First-principles data

| crystal | case | functional | remark | isotropic part of the ¹³⁹La hyperfine tensor [MHz] | anisotropic HF constant b of ¹³⁹La (defined by A∥ = a + 2b) [MHz] |
|---|---|---|---|---|---|
| A-lanthanum oxide | nearest-neighbor Zr_La–V_O pair, charge 0, spin 1/2, on the O site with 4 La at a mean 2.39 Å, about Cs symmetry, nucleus: La with 7 O at 2.37 to 2.88 Å, 3.62 Å from the atom with the most spin, mean of 2 alike | HSE | hardly checked against measurements for such a metal; this charge is never the stable one; the orbital term is left out, and may be large; the isotropic part lacks core polarization | -14.1 | 2.36 |